Computed values

formula	symmetry	functional	elastic constant C44 [GPa]	Poisson's ratio (Hill average)	longitudinal speed of sound in a polycrystal [km/s]	transverse speed of sound in a polycrystal [km/s]	elastic Debye temperature [K]
Cs2RbPF6	Fm-3m	DFT-LDA	7.54	0.370	4.079	1.853	236.5